| crystal | case | theory | remark | precursor-state adsorption energy before reaction (negative = bound) [eV] | E<sub>rxn</sub> (separated products vs. separated reactants) [eV] | reaction energy from separated reactants to separated products, best site found [eV] | E(adsorbed products) − E(separated reactants), before desorption [eV] | product desorption energy [eV] |
|---|---|---|---|---|---|---|---|---|
| SiO<sub>2</sub>(101) surface (α-cristobalite) bearing 4.9 OH/nm² as single silanols | reaction O-Ge(OEt)3* + Sb(SiMe3)3 → O-Ge(OEt)2(Sb(SiMe3)2)* + SiMe3(OEt) (ligand swap with a co-reactant; following O-H* + Ge(OEt)4 → O-Ge(OEt)3* + EtOH; the grafted Ge is bonded to one O of the surface), A = 1.63 nm² per surface cell | r2SCAN+rVV10 | not checked against measurements | -0.75 | -1.08 | -1.34 | -1.91 | 0.83 |